| Compound | Space group | System | experiment | Functional | Remark | Surface energy [J/m²] |
|---|---|---|---|---|---|---|
| LaB12 | Fm-3m | (001) surface, 11.4 Å film | - | WC | doubtful: it includes the strain energy of another functional's geometry | 3.35 |
| NiCu5(010) | C2/m, #12 | 7.5 Å thick film | - | DFT-LDA | doubtful: it includes the strain energy of another functional's geometry | 2.16 |
| Al2PAs | R3m | (11-20) surface, 5.9 Å film | - | DFT-LDA | doubtful: it includes the strain energy of another functional's geometry | 1.03 |
| cubic gallium arsenide(110) | - | 6.0 Å thick film | surface energy 0.86 J/m² (zinc-blende, (110) face) | PET-OMAD-S (machine-learned potential) | - | 0.66 |
| CoNiCu | C2/m | (100) surface, 12.2 Å film | - | EAM (force field) | - | 1.92 |
| α-molybdenum disilicide(110) | I4/mmm, #139 | 13.5 Å thick film | - | GGA-PBEsol | - | 2.44 |
| In2AlSb3 | P3m1 | (11-20) surface, 6.8 Å film | - | PET-OMat-S (machine-learned potential) | - | 0.40 |
| HfTi2Si3C6(010) | Cm, #8 | 4.8 Å thick film | - | GGA-PBE | - | 1.98 |
| GeSb2Te4 (GST124) | R-3m, #166 | (10-11)-oriented surface, 3.7 Å thick film | - | PW91 | doubtful: it includes the strain energy of another functional's geometry | 0.32 |
| Ru2CoPtAl4(110) | P4/mmm, #123 | 10.5 Å thick film | - | GGA-PBEsol | - | 2.20 |
| Sc3RuC4(100) | Immm, #71 | 8.2 Å thick film | - | GGA-PBEsol | - | 2.31 |
| ordered Ge0.5Si0.5O2(100) | P-42_1m, #113 | 4.4 Å thick film | - | r²SCAN | doubtful: it includes the strain energy of another functional's geometry | 0.53 |
| delafossite silver aluminate(11-20) | R-3m, #166 | 7.2 Å thick film | - | SevenNet-l3i5 (machine-learned potential) | - | 1.08 |
| InAl2P3(11-20) | P3m1, #156 | 7.9 Å thick film | - | GGA-PBEsol | - | 0.82 |
| MnFe2(10-10) | P-3m1, #164 | 6.8 Å thick film | - | MACE-MPA-0 (machine-learned potential) | - | 2.72 |
| 4H-silver(0001) | P6_3/mmc, #194 | 11.7 Å thick film | Ag (Fm-3m): mean surface energy 1.12 J/m² (solid at melting point) | SCC-DFTB (tight binding) | - | 1.08 |
| TcO2 | P21/c | (010) surface, 7.1 Å film | - | revPBE | - | 1.35 |
| YAlSi | Cmcm | (110) surface, 7.4 Å film | - | WC | doubtful: it includes the strain energy of another functional's geometry | 1.64 |
| TiSi (titanium monosilicide) | Cmmm, #65 | (010)-oriented surface, 18.8 Å thick film | - | MACE-MPA-0 (machine-learned potential) | - | 1.22 |
| ordered Ga0.2Al0.8As(100) | Imm2, #44 | 8.1 Å thick film | - | r²SCAN | doubtful: it includes the strain energy of another functional's geometry | 0.83 |
| D023 ZrAl3 | I4/mmm | (100) surface, 8.0 Å film | - | r²SCAN | doubtful: it includes the strain energy of another functional's geometry | 1.82 |
| rhombohedral cesium germanium bromide(11-20) | - | 8.0 Å thick film | - | GGA-PBE | - | 0.04 |
| TaZrCu(100) | I4mm, #107 | 7.2 Å thick film | - | GGA-PBEsol | - | 2.27 |
| B4N3P(010) | Cm, #8 | 5.4 Å thick film | - | MS2 | doubtful: it includes the strain energy of another functional's geometry | -0.83 |